DFT results

[r2SCAN molecular dynamics] bare monoclinic HfO2(-111), one impact of a neutral 35 eV Ar atom, incident along the normal, aimed at a point 0.1 Å from the middle of the widest gap between the top atoms, on a line that passes 0.30 Å from O 2.0 Å below the top and 1.78 Å from Hf 1.5 Å below the top, slab at 0 K, depths below the host's highest atom, negative above it (remark: one trajectory, not a mean): E_kin of the projectile at 1 fs = 35.04 eV, E_kin of the projectile at 6 fs = 34.99 eV, E_kin of the projectile at 11 fs = 34.61 eV, E_kin of the projectile at 16.1 fs = 33.22 eV, E_kin of the projectile at 21.3 fs = 28.73 eV, E_kin of the projectile at 27.4 fs = 15.41 eV
[r2SCAN molecular dynamics] pristine Pt(111), one impact of a neutral 6.8 eV Xe atom, incident at 45° from the normal, on a line that passes 1.61 Å from Pt at the top and 1.20 Å from Pt at the top, slab at 0 K, depths below the host's highest atom, negative above it (remark: one trajectory, not a mean): E_kin of the projectile at 108.4 fs = 4.73 eV, E_kin of the projectile at 133.7 fs = 4.16 eV, E_kin of the projectile at 187.5 fs = 4.07 eV, E_kin of the projectile at 239.9 fs = 4.35 eV, E_kin of the projectile at 316.7 fs = 4.35 eV, E_kin of the projectile at 368.3 fs = 4.30 eV
[r2SCAN molecular dynamics] dimerized Si(100) (2×1) with a single F chemisorbed on every dimer atom, one impact of a neutral 25 eV Ar atom, incident along the normal, on a line that passes 1.28 Å from F 1.5 Å above the top and 1.26 Å from Si at the top, slab at 0 K, depths below the host's highest atom, negative above it (remark: one trajectory, not a mean): E_kin of the projectile at 1.2 fs = 25.02 eV, E_kin of the projectile at 7.1 fs = 24.92 eV, E_kin of the projectile at 13.1 fs = 23.92 eV, E_kin of the projectile at 19.3 fs = 19.98 eV, E_kin of the projectile at 20.6 fs = 19.00 eV, E_kin of the projectile at 26.2 fs = 16.74 eV
[r2SCAN molecular dynamics] pristine W(100), one impact of a neutral 25 eV He atom, incident along the normal, on a line that passes 0.70 Å from W at the top and 1.57 Å from W 1.5 Å below the top, slab at 0 K, depths below the host's highest atom, negative above it (remark: one trajectory, not a mean): E_kin of the projectile at 10.8 fs = 20.17 eV, E_kin of the projectile at 12.8 fs = 21.32 eV, E_kin of the projectile at 18.9 fs = 21.44 eV, E_kin of the projectile at 25 fs = 21.12 eV, E_kin of the projectile at 31.4 fs = 23.39 eV, E_kin of the projectile at 37.2 fs = 23.60 eV